Crystal  Space group  System  Functional  Result
SnPbSi  Cm  -  DFT (r2SCAN)  D(E) averaged from about 0.2 eV below to about 0.2 eV above EF 0.090 states/eV per atom
Ag  R-3m  -  rev-vdW-DF2  D(E) averaged from about 0.2 eV below to about 0.2 eV above EF 0.276 states/eV per atom; ⟨vF⟩ 13.44 10⁵ m/s; structural energy difference ΔE relative to the bcc phase -27.10 meV atom⁻¹
TiNb2TaC4  P2/m  +3% uniaxial strain along [100]  DFT-PBE  D(E) averaged from about 0.2 eV below to about 0.2 eV above EF 0.355 states/eV per atom; strain energy 13.69 meV atom⁻¹; uniaxial stress (+ tensile, − compressive) 13.33 GPa
MgAg2  C2/c  -  LAK  D(E) averaged from about 0.2 eV below to about 0.2 eV above EF 0.253 states/eV per atom
delta-HfN  -  -  SCAN  D(E) averaged from about 0.2 eV below to about 0.2 eV above EF 0.294 states/eV per atom; ⟨vF⟩ 11.24 10⁵ m/s
SrNi2As2  I4/mmm  +2.4% biaxial strain in the (001) plane  RPBE  D(E) averaged from about 0.2 eV below to about 0.2 eV above EF 0.612 states/eV per atom; strain energy 6.967 meV atom⁻¹; average in-plane normal stress (+ tensile, − compressive) 2.263 GPa
HfSeTe  P-6m2  -  rev-vdW-DF2  D(E) averaged from about 0.2 eV below to about 0.2 eV above EF 0.347 states/eV per atom
MoSiC2  P3m1  at 8 GPa  DFT (r2SCAN)  D(E) averaged from about 0.2 eV below to about 0.2 eV above EF 0.420 states/eV per atom